- ZrN (space group Fm-3m), dissolved Sn, rich limits set by the pure elements or spontaneous vacancies, ignoring other compounds: optB86b-vdW on r²SCAN geometries (remark: not checked against measurements) equilibrium interstitial diffusion activation energy Q in the Zr-rich limit, measured from its lowest-energy site 9.22 eV, equilibrium interstitial diffusion activation energy Q in the N-rich limit, measured from its lowest-energy site 12.04 eV
- WC (space group P-6m2), Co dissolved, chemical potentials bounded by the elemental phases or spontaneous vacancy formation, competing compounds not considered: r²SCAN (remark: not checked against measurements) equilibrium interstitial diffusion activation energy Q in the W-rich limit, measured from its lowest-energy site 6.11 eV, equilibrium interstitial diffusion activation energy Q in the C-rich limit, measured from its lowest-energy site 6.58 eV
- NbN (space group P-6m2), dissolved Cu, rich limits set by the pure elements or spontaneous vacancies, ignoring other compounds: RPBE on r²SCAN geometries (remark: not checked against measurements) equilibrium interstitial diffusion activation energy Q in the Nb-rich limit, measured from its lowest-energy site 6.84 eV, equilibrium interstitial diffusion activation energy Q in the N-rich limit, measured from its lowest-energy site 8.75 eV
- MoN (space group Pnma), dissolved Cu, rich limits set by the pure elements or spontaneous vacancies, ignoring other compounds: PBEsol on r²SCAN geometries (remark: not checked against measurements; the perfect host can distort, which makes this less sure; this route is in doubt) equilibrium interstitial diffusion activation energy Q in the Mo-rich limit, measured from its lowest-energy site 6.10 eV, equilibrium interstitial diffusion activation energy Q in the N-rich limit, measured from its lowest-energy site 7.17 eV
- MoSi2 (space group I4/mmm), Na dissolved, chemical potentials bounded by the elemental phases or spontaneous vacancy formation, competing compounds not considered: PBEsol on r²SCAN geometries (remark: not checked against measurements; may not be converged with the cell's size; this route is in doubt) equilibrium interstitial diffusion activation energy Q in the Mo-rich limit, measured from its lowest-energy site 7.04 eV, equilibrium interstitial diffusion activation energy Q in the Si-rich limit, measured from its lowest-energy site 6.77 eV
- W2C (space group P-31m), Al dissolved, chemical potentials bounded by the elemental phases or spontaneous vacancy formation, competing compounds not considered: RPBE on r²SCAN geometries (remark: not checked against measurements) equilibrium interstitial diffusion activation energy Q in the W-rich limit, measured from its lowest-energy site 5.47 eV, equilibrium interstitial diffusion activation energy Q in the C-rich limit, measured from its lowest-energy site 5.52 eV
- Ti5Si3 (space group P63/mcm), Li dissolved, chemical potentials bounded by the elemental phases or spontaneous vacancy formation, competing compounds not considered: r²SCAN (remark: not checked against measurements) equilibrium interstitial diffusion activation energy Q in the Ti-rich limit, measured from its lowest-energy site 0.75 eV, equilibrium interstitial diffusion activation energy Q in the Si-rich limit, measured from its lowest-energy site 1.95 eV
- WSi2 (space group I4/mmm), Li dissolved, chemical potentials bounded by the elemental phases or spontaneous vacancy formation, competing compounds not considered: PBEsol on r²SCAN geometries (remark: not checked against measurements; may not be converged with the cell's size; this route is in doubt) equilibrium interstitial diffusion activation energy Q in the W-rich limit, measured from its lowest-energy site 5.52 eV, equilibrium interstitial diffusion activation energy Q in the Si-rich limit, measured from its lowest-energy site 4.95 eV
- Mo2C (space group Pbcn), dissolved Ni, rich limits set by the pure elements or spontaneous vacancies, ignoring other compounds: optB86b-vdW on r²SCAN geometries (remark: not checked against measurements) equilibrium interstitial diffusion activation energy Q in the Mo-rich limit, measured from its lowest-energy site 3.44 eV, equilibrium interstitial diffusion activation energy Q in the C-rich limit, measured from its lowest-energy site 3.72 eV
- Mo2N (space group I41/amd), dissolved Au, rich limits set by the pure elements or spontaneous vacancies, ignoring other compounds: PBEsol on r²SCAN geometries (remark: not checked against measurements; the host's order may not be its lowest; the perfect host can distort, which makes this less sure; a lower, rearranged form of the interstitial may be missing; this route is in doubt) equilibrium interstitial diffusion activation energy Q in the Mo-rich limit, measured from its lowest-energy site 6.23 eV, equilibrium interstitial diffusion activation energy Q in the N-rich limit, measured from its lowest-energy site 6.53 eV
- TaSi2 (space group P6222), Pt dissolved, chemical potentials bounded by the elemental phases or spontaneous vacancy formation, competing compounds not considered: r²SCAN (remark: not checked against measurements) equilibrium interstitial diffusion activation energy Q in the Ta-rich limit, measured from its lowest-energy site 4.72 eV, equilibrium interstitial diffusion activation energy Q in the Si-rich limit, measured from its lowest-energy site 4.03 eV
- TaN (space group P-6m2), Ag dissolved, chemical potentials bounded by the elemental phases or spontaneous vacancy formation, competing compounds not considered: r²SCAN (remark: not checked against measurements; a lower, disordered structure isn't counted; this route is in doubt) equilibrium interstitial diffusion activation energy Q in the Ta-rich limit, measured from its lowest-energy site 11.03 eV, equilibrium interstitial diffusion activation energy Q in the N-rich limit, measured from its lowest-energy site 13.68 eV
- TiSi2 (space group Fddd), Nb dissolved, chemical potentials bounded by the elemental phases or spontaneous vacancy formation, competing compounds not considered: PBEsol on r²SCAN geometries (remark: not checked against measurements; a lower, disordered structure isn't counted; this route is in doubt) equilibrium interstitial diffusion activation energy Q in the Ti-rich limit, measured from its lowest-energy site 4.46 eV, equilibrium interstitial diffusion activation energy Q in the Si-rich limit, measured from its lowest-energy site 6.47 eV
- NiSi (space group Pnma), dissolved In, rich limits set by the pure elements or spontaneous vacancies, ignoring other compounds: r²SCAN (remark: not checked against measurements) equilibrium interstitial diffusion activation energy Q in the Ni-rich limit, measured from its lowest-energy site 5.30 eV, equilibrium interstitial diffusion activation energy Q in the Si-rich limit, measured from its lowest-energy site 4.36 eV
- TiB2 (space group P6/mmm), Cu dissolved, chemical potentials bounded by the elemental phases or spontaneous vacancy formation, competing compounds not considered: PBEsol on r²SCAN geometries (remark: not checked against measurements; may not be converged with the cell's size; this route is in doubt) equilibrium interstitial diffusion activation energy Q in the Ti-rich limit, measured from its lowest-energy site 7.04 eV, equilibrium interstitial diffusion activation energy Q in the B-rich limit, measured from its lowest-energy site 7.16 eV
- WN (space group Pm-3m), Ni dissolved, chemical potentials bounded by the elemental phases or spontaneous vacancy formation, competing compounds not considered: RPBE on r²SCAN geometries (remark: not checked against measurements; this route is in doubt) equilibrium interstitial diffusion activation energy Q in the W-rich limit, measured from its lowest-energy site 5.20 eV, equilibrium interstitial diffusion activation energy Q in the N-rich limit, measured from its lowest-energy site 5.20 eV
- Ti2N (space group P42/mnm), dissolved Au, rich limits set by the pure elements or spontaneous vacancies, ignoring other compounds: optB86b-vdW on r²SCAN geometries (remark: not checked against measurements) equilibrium interstitial diffusion activation energy Q in the Ti-rich limit, measured from its lowest-energy site 1.45 eV, equilibrium interstitial diffusion activation energy Q in the N-rich limit, measured from its lowest-energy site 3.40 eV
- Ta2N (space group P-31m), Al dissolved, chemical potentials bounded by the elemental phases or spontaneous vacancy formation, competing compounds not considered: PBEsol on r²SCAN geometries (remark: not checked against measurements) equilibrium interstitial diffusion activation energy Q in the Ta-rich limit, measured from its lowest-energy site 6.46 eV, equilibrium interstitial diffusion activation energy Q in the N-rich limit, measured from its lowest-energy site 8.04 eV
- TaC (space group Fm-3m), Li dissolved, chemical potentials bounded by the elemental phases or spontaneous vacancy formation, competing compounds not considered: RPBE on r²SCAN geometries (remark: not checked against measurements) equilibrium interstitial diffusion activation energy Q in the Ta-rich limit, measured from its lowest-energy site 5.79 eV, equilibrium interstitial diffusion activation energy Q in the C-rich limit, measured from its lowest-energy site 6.20 eV
- TiC (space group Fm-3m), dissolved Ru, rich limits set by the pure elements or spontaneous vacancies, ignoring other compounds: RPBE on r²SCAN geometries (remark: not checked against measurements) equilibrium interstitial diffusion activation energy Q in the Ti-rich limit, measured from its lowest-energy site 6.74 eV, equilibrium interstitial diffusion activation energy Q in the C-rich limit, measured from its lowest-energy site 7.24 eV
- HfN (space group Fm-3m), Ti dissolved, chemical potentials bounded by the elemental phases or spontaneous vacancy formation, competing compounds not considered: RPBE on r²SCAN geometries (remark: not checked against measurements) equilibrium interstitial diffusion activation energy Q in the Hf-rich limit, measured from its lowest-energy site 10.00 eV, equilibrium interstitial diffusion activation energy Q in the N-rich limit, measured from its lowest-energy site 10.77 eV
- Ta2C (space group P-3m1), Mo dissolved, chemical potentials bounded by the elemental phases or spontaneous vacancy formation, competing compounds not considered: RPBE on r²SCAN geometries (remark: not checked against measurements) equilibrium interstitial diffusion activation energy Q in the Ta-rich limit, measured from its lowest-energy site 9.11 eV, equilibrium interstitial diffusion activation energy Q in the C-rich limit, measured from its lowest-energy site 10.10 eV